First-principles data

Within r2SCAN meta-GGA, Ge substituting for Sn in A15 Nb3Sn [Pm-3n] (1 in 8) is found to have an electronic DOS in a window of about ±0.4 eV centered on the Fermi energy of 1.073 states/eV per atom.
Within DFT-LDA, the neutral oxygen vacancy in Ba6In2O [P21/c, no. 14] (supercell size: 36 atoms) is found to have an electronic DOS in a window of about ±0.4 eV centered on the Fermi energy of 0.957 states/eV per atom.
The (100) surface of Ti8Ta [I4/mmm] (8.7 Å film) was studied in MS-PBEl, where its work function equals 3.14 eV.
Within r2SCAN meta-GGA, Ni substituting for Mg in Mg2C3 [Pnnm] (12.5% Ni) is found to have an a-axis length of 5.198 angstrom, a b of 6.427 angstrom, a c of 3.653 angstrom, an average bond length at the dopant site (5 nearest neighbors) of 2.181 angstrom and a lattice volume change on a per-atom basis of -2.181 %.
a (100)-oriented K3InBr4 surface [I4/mmm, no. 139] (film thickness 13.1 Å) was studied in r2SCAN+D3(BJ)-ATM, where its surface formation energy equals 0.16 J/m2.
KAuC2 [P4/mmm] was studied in PET-OMat-S (machine-learned potential), where its mean atomic volume equals 24.7 Å³ per atom.
a (10-10)-oriented MgPb3S2Se2 surface [R-3m, no. 166] (film thickness 5.9 Å) was studied in AM05, where its ionization potential equals 4.66 eV.
LaRu2SiAs [I4mm, no. 107] was studied in PET-OMAD-S (machine-learned potential), where its single-crystal elastic constant C44 equals 75.18 GPa, its VRH Poisson's ratio equals 0.266, its polycrystalline longitudinal sound velocity equals 5.214 km/s, its shear sound speed (polycrystalline) equals 2.943 km/s and its Debye temperature from elastic wave velocities equals 373.4 K.
Within DFT (PBEsol), Nb3Pd2 [I4/mmm, no. 139] (remark: without LO-TO splitting) is found to have a top zone-centre optical mode of 239 cm^-1.
Within HSE06 hybrid DFT, a neutral Sr vacancy (site 1 of 2) in Sr4RuGaO8 [Cmmm] (28-atom cell) (remark: not the ground state) is found to have a calculated largest gap near EF of 1.447 eV, a calculated occupied-unoccupied gap of 0.625 eV, a total spin moment ms of the cell of 4 μ_B and a maximum site-projected spin moment of 1.192 μ_B.
a (110)-oriented Pt3Ni surface [Pmmm, no. 47] (film thickness 8.8 Å) was studied in DFT-LDA (remark: doubtful: it includes the strain energy of another functional's geometry), where its surface formation energy equals 2.32 J/m2.
Within r2SCAN meta-GGA, the neutral magnesium vacancy in MgCdZn2O4 [I-42m, no. 121] (supercell size: 32 atoms) is found to have a total spin moment ms of the cell of 2 μ_B and a maximum site-projected spin moment of 0.360 μ_B.
Within r2SCAN meta-GGA, the (001) surface of Sc3GeS2 [Immm] (11.2 Å film) is found to have an average nearest-neighbour interatomic distance of 2.607 angstrom, a height difference between the highest and lowest nuclei in the film of 9.507 angstrom and a minimum distance between any two atoms of 2.549 angstrom.
Within rVV10, antimony on the selenium site (site 2 of 3) in TaWSSe3 [P-3m1, no. 164] (1-in-18 replacement) is found to have an electronic DOS in a window of about ±0.4 eV centered on the Fermi energy of 0.388 states/eV per atom.
Within r2SCAN+rVV10, gallium on the selenium site in AgSe2NbO7 [Cmcm, no. 63] (1-in-8 replacement) (remark: doubtful: it includes the strain energy of another functional's geometry) is found to have an energy of substitution of -1.33 eV.
Within HSE06 hybrid DFT, strontium on the barium site in rhombohedral barium titanate [R3m, no. 160] (1-in-7 replacement) is found to have a calculated largest gap near EF of 3.884 eV and a calculated occupied-unoccupied gap of 3.884 eV. Measurements on undoped BaTiO3 (tetragonal perovskite) find a band gap of 3.2 eV (approximate value).